First-principles data

With r²SCAN, we obtain for Zn(i) migration in C-type scandium oxide (path: the lowest for long-range travel, charge +2) (remark: a rival form or path lies close; not checked against measurements) an energy barrier to migration with the cell volume changed hydrostatically by -1.5% of 0.851 eV, an energy barrier to migration with the cell volume changed hydrostatically by +1.5% of 0.672 eV, an Em at -2% biaxial (001) in-plane strain, most favourable orientation of 0.843 eV, an Em at +2% biaxial (001) in-plane strain, most favourable orientation of 0.552 eV, an activation energy for migration in the most favorable orientation, uniaxially stressed along [110] to -1% strain of 0.730 eV and an activation energy for migration in the most favorable orientation, uniaxially stressed along [110] to +1% strain of 0.687 eV.